Simulation summary

When a Cl atom (in Cl4Mo; bonded to Mo) of the adsorbed product of the step O-H* + MoCl5 → O-MoCl4* + HCl on OH-terminated m-HfO2(-111) (terminal OH: 2.3 nm⁻², bridging OH: 2.3 nm⁻²) (coverage 0.76 per nm²) is calculated with r2SCAN ΔSCF on r2SCAN+rVV10 geometries (remark: its lab check passed, but had no case like this; the product may have lower forms), the Cl 2p3/2 XPS peak position on a binding-energy scale zeroed at the adsorbate-free surface's vacuum level and calibrated with one measured line is 203.30 eV.

When a Cl atom (in ClH3MoO3; bonded to Mo) of the adsorbed product of the step O-MoCl2(OH)2* + H2O → O-MoCl(OH)3* + HCl (earlier: MoCl5 binds at O-H and loses Cl as HCl, then H2O replaces the grafted group's Cl with OH, releasing HCl (twice)) on α-cristobalite SiO2(101) with 4.9 single silanols per nm² (coverage 0.61 per nm²) is calculated with r2SCAN ΔSCF on r2SCAN+rVV10 geometries (remark: its lab check passed, but had no case like this; the product may have lower forms), the Cl 2p3/2 XPS peak position on a binding-energy scale zeroed at the adsorbate-free surface's vacuum level and calibrated with one measured line is 204.01 eV.

When a Cl atom (bonded to Al of the surface) of reacted SnCl4 (split into Cl3Sn (on Al and O) and Cl (on Al)) on Al2O3(0001) (α phase, clean surface) (coverage 0.73 per nm²) is calculated with PBEsol ΔSCF on r2SCAN+rVV10 geometries (remark: its lab check passed, but had no case like this; other products may be lower), the Cl 2p3/2 XPS peak position on a binding-energy scale zeroed at the adsorbate-free surface's vacuum level and calibrated with one measured line is 203.03 eV.